Calculated properties

| formula | case | functional | remark | result |
|---|---|---|---|---|
| thermal (non-plasma) ALD of MoSi2 on the Mo/Si-terminated tetragonal MoSi2(110) surface, MoI4 first, then Si2Cl6, then H2 | doses: 10 Pa for 2 s then 100 Pa for 10 s then 100 Pa for 10 s, with 5 s purges | a mean-field microkinetic model on r2SCAN+rVV10//rev-vdW-DF2 (worse than guessing on published processes) | this model missed its lab check; growth from the precursor alone may be false; some by-products' volatility is assumed; no growth of MoSi2; that may be false, as this functional puts deposition too far uphill | net Mo gain per ALD cycle at a substrate temperature of 100 °C 0.00 atoms/nm²; net Si gain per ALD cycle at a substrate temperature of 100 °C 0.00 atoms/nm²; net Mo gain per ALD cycle at a substrate temperature of 200 °C 0.00 atoms/nm²; net Si gain per ALD cycle at a substrate temperature of 200 °C 0.00 atoms/nm² |
| thermal ALD of Mo5Si3 on Si-terminated Mo5Si3(110) from MoF6, then SiH3Cl | doses: 10 Pa for 2 s then 100 Pa for 10 s, with 5 s purges | a mean-field microkinetic model on r2SCAN+rVV10//rev-vdW-DF2 (worse than guessing on published processes) | this model missed its lab check; some by-products' volatility is assumed; saturation is unsure, as dense layers rebuild the surface; no growth of Mo5Si3; that may be false, as this functional puts deposition too far uphill; the amount may depend on the film's assumed reach | net Mo gain per ALD cycle at a substrate temperature of 400 °C 0.023 atoms/nm²; net Si gain per ALD cycle at a substrate temperature of 400 °C 0.045 atoms/nm² |
| thermal ALD growth of Mo on Mo(110) with Mo((CH3)3CN)2Cl2 in the first half-cycle and Si2H6 in the second | doses: 10 Pa for 2 s then 100 Pa for 10 s, with 5 s purges | a mean-field microkinetic model on rev-vdW-DF2 (worse than guessing on published processes) | this model missed its lab check; the model has no sink for the precursor's carbon, so any that stays limits growth; no growth of Mo, with solid Si3N4 favoured; that may be false, as this functional puts deposition too far uphill | net Mo gain per ALD cycle at a substrate temperature of 200 °C 0.00 atoms/nm²; net Mo gain per ALD cycle at a substrate temperature of 300 °C 0.00 atoms/nm²; net Mo gain per ALD cycle at a substrate temperature of 400 °C 0.00 atoms/nm² |